Computed values

Compound  Symmetry  Theory  Result
TbNd2Na3S6  C2/m  DFT (r2SCAN)  nearest neighbours (Tb–S) 2.77 Å; nearest neighbours (Nd–S) 2.84 Å; nearest neighbours (Na–S) 2.92 Å
CsGdTe4  P4/nbm  r2SCAN+rVV10  hole mass (in the ab plane) 0.32 m_e